LAK on r2SCAN+rVV10 geometries predicts that 2H-phase MoSe2 (P63/mmc) with 2.08% Si-for-Se substitution (dopant concentration 6.7×10²⁰ cm⁻³) (ordered uncharged dopants in a bulk layered crystal, r2SCAN+rVV10-optimized lattice of the undoped material, spin-orbit effects ignored) (remark: not checked against measurements) has a calculated mean energy of the impurity band in the gap (above the valence band edge) of 0.80 eV, a calculated bottom of the impurity band in the gap (above the valence band edge) of 0.74 eV, a calculated top of the impurity band in the gap (above the valence band edge) of 0.92 eV, a filling of the impurity band in the gap of 0.0 %, a share on Si of the impurity band in the gap of 22 % and a share on Si's neighbors of the impurity band in the gap of 26 %.